DFT results

| Formula | Case | Theory | Remark | Reaction energy (from the separated reactants to the separated products) [eV] |
|---|---|---|---|---|
| OH-terminated amorphous HfO2 (6.7 OH nm⁻²) | reaction [C4H9S]* + ZrCp(NMe2)3 → NMe2* + [C4H9S]Zr(C5H5)(NMe2)2 (ZrCp(NMe2)3 = (cyclopentadienyl)tris(dimethylamido)zirconium) at a full inhibitor layer of butanethiol (bound by BuSH + OH* → C4H9S* + H2O; 3.3 per nm²), less one molecule per cell,, 1.19 nm² cell | r2SCAN+rVV10 | not checked against measurements; one patch of a glass that a learned potential made | 1.21 |